- Sb₂S₃ (R3̄m, rhombohedral), sulfur-site arsenic (As_S) (3-fold site), 1/21 substitution: PET-MAD-S 1.6 (machine-learned potential) (remark: doubtful: it includes the strain energy of another functional's geometry) substitution energy 0.7 eV
- CoNiSi₄ (P4/mmm, tetragonal), cobalt-site ruthenium (Ru_Co), 1/4 substitution: MACE-MPA-0 (machine-learned potential) substitution energy 0.7 eV
- CdSnPSb (R3m, rhombohedral), phosphorus-site sulfur (S_P), 1/7 substitution: PET-OMat-S (machine-learned potential) substitution energy -0.8 eV
- MgZnSi₂O₆ (R3, rhombohedral), silicon-site vanadium (site 1 of 2), 1/8 substitution: r2SCAN substitution energy 1.2 eV
- GaN (Cmc2₁, orthorhombic), gallium-site magnesium (Mg_Ga), -1.2% biaxial strain in the (112̄0) plane, 1/16 doping: LDA (remark: doubtful: it includes the strain energy of another functional's geometry) substitution energy 1.2 eV
- CdGeO₃ (R3̄c, rhombohedral), germanium-site gallium (Ga_Ge), 1/8 substitution: PET-OMat-S (machine-learned potential) substitution energy 0.2 eV
- W₃GeSi₅ (Fmm2, orthorhombic), silicon-site indium (In_Si) (next to 3 Ge, 2 Si and 5 W), 1/15 substitution: r2SCAN (remark: doubtful: it includes the strain energy of another functional's geometry) substitution energy 2.2 eV
- SrZn2Sb2 (P-3m1), Se substituting for Sb, 1 in 12: PET-OMat-S (machine-learned potential) substitution energy -0.8 eV
- TaW₃Si₈ (Fmmm, orthorhombic), silicon-site arsenic (As_Si) (next to 5 Si and 5 W), 1/16 substitution: r2SCAN substitution energy 0.9 eV
- FeIn₂S₄ (I4₁/amd, tetragonal), sulfur-site phosphorus (P_S), 1/16 substitution: LDA (remark: doubtful: it includes the strain energy of another functional's geometry) substitution energy 1.8 eV
- CaCl₂ (R3̄m, rhombohedral), chlorine-site bromine (Br_Cl), 1/32 substitution: PBE+D3(BJ) substitution energy 0.4 eV
- NiAl₂ (I4/mmm, tetragonal), aluminum-site gallium (Ga_Al), 1/18 substitution: MACE-MPA-0 (machine-learned potential) substitution energy 0.2 eV
- NiAs-type ScTe (P63/mmc), Ti substituting for Sc, under +1% of biaxial strain in the (0001) plane, 1 in 18: PBEsol substitution energy 1.3 eV
- HfSTe, tellurium-site chlorine (Cl_Te) in a sheet, 1/12 substitution: PET-MAD-S 1.6 (machine-learned potential) substitution energy -1.7 eV
- B20 CoGe (P2₁3, cubic), germanium-site indium (In_Ge), 1/16 substitution: PET-OMat-S (machine-learned potential) substitution energy 1.0 eV
- InGaP₂ (P3m1, trigonal), indium-site zinc (Zn_In) (site 3 of 3), 1/9 substitution: PET-OMat-S (machine-learned potential) substitution energy 0.2 eV
- NbWSe₃Te (Pm, monoclinic), tellurium-site antimony (Sb_Te) (next to 3 W), 1/4 substitution: PET-OMAD-S (machine-learned potential) (remark: doubtful: it includes the strain energy of another functional's geometry) substitution energy 0.8 eV
- Li₂TaNbO₆ (R3, rhombohedral), lithium-site palladium (Pd_Li) (site 2 of 2), 1/8 substitution: LAK (remark: doubtful: it includes the strain energy of another functional's geometry) substitution energy 5.3 eV
- CaMgF₄ (I4₁md, tetragonal), calcium-site gold (Au_Ca), 1/4 substitution: PBE substitution energy 9.6 eV
- Ga₂AlN₃ (P3m1, trigonal), nitrogen-site sulfur (S_N) (next to 3 Al and 1 Ga), 1/12 substitution: PBE+D3 substitution energy 2.1 eV
- Ba2SnTiO6 (P4mm), N substituting for O (next to 2 Sn), 1 in 24: PBE substitution energy 5.1 eV
- Si₂CGe (P3m1, trigonal), germanium-site arsenic (As_Ge), 1/9 substitution: PET-OMAD-S (machine-learned potential) substitution energy -0.1 eV
- SnGeSi (P3m1), Al substituting for Sn (next to 4 Ge), 1 in 8: PET-OMAD-S (machine-learned potential) substitution energy -0.1 eV
- Sb2SeTe2 (C2/m), I substituting for Te (6-fold site), 1 in 12: PET-OMAD-S+D3(BJ) (machine-learned potential) substitution energy -0.4 eV
- Zn₂SnSiO₆ (P2₁/c, monoclinic), silicon-site germanium (Ge_Si), 1/4 substitution: MACE-MPA-0 (machine-learned potential) substitution energy 2.8 eV
- Ge₃Si (P3m1, trigonal), silicon-site arsenic (As_Si), 1/9 substitution: r2SCAN (remark: doubtful: it includes the strain energy of another functional's geometry) substitution energy 0.5 eV
- zinc-blende BP (F-43m), Se substituting for P, 1 in 27: PBE (remark: doubtful: it includes the strain energy of another functional's geometry) substitution energy 2.4 eV
- Ga5P4As (Cm), Mg substituting for Ga (site 2 of 5), 1 in 15: rSCAN (remark: doubtful: it includes the strain energy of another functional's geometry) substitution energy 0.7 eV
- cubic SrTiO₃, titanium-site nickel (Ni_Ti), 1/7 substitution: PBEsol substitution energy 7.9 eV
- InGa2Al2As5 (Cm), Zn substituting for Ga (site 1 of 2), 1 in 6: PET-MAD-S 1.6 (machine-learned potential) substitution energy 0.5 eV
- pyrite-type RhTe₂, tellurium-site iodine (I_Te), 1/16 substitution: SCAN (remark: doubtful: it includes the strain energy of another functional's geometry) substitution energy 0.7 eV
- Pb₅SSe₄ (C2/m, monoclinic), lead-site gallium (Ga_Pb) (site 1 of 3), 1/15 substitution: PBEsol substitution energy 0.9 eV